Computed values

* Sn at the coincidence-lattice interface between Ru(0001) and Al-terminated α-Al<sub>2</sub>O<sub>3</sub>(0001), energetically preferred site, 0.76 nm² of interface per solute atom, 3:1 surface cells matched at 30°, mismatch strain of -1.6% and -1.6% taken up by Al<sub>2</sub>O<sub>3</sub>: r²SCAN (remark: an idealized interface, with no sites tried inside the Al2O3; a lower structure may exist; a lower, rearranged form isn't counted) r<sub>min</sub>(Sn–Ru) measured from the solute 2.68 angstrom, Bader charge on the Sn solute atom 0.73 e, Voronoi atomic volume of segregated Sn 14.6 Å^3
* tin segregated at the Mo(110)∥Ru(0001) coincidence interface, lowest-energy site, 1 solute per 1.05 nm², 15:16 coincidence of surface cells, 24.7° rotation, Ru strained 3% and 0.9%: r²SCAN (remark: an idealized interface, with no sites tried inside the Ru) r<sub>min</sub>(Sn–Ru) measured from the solute 2.55 angstrom, r<sub>min</sub>(Sn–Mo) measured from the solute 2.73 angstrom, Bader charge on the Sn solute atom -0.05 e, Voronoi atomic volume of segregated Sn 17.0 Å^3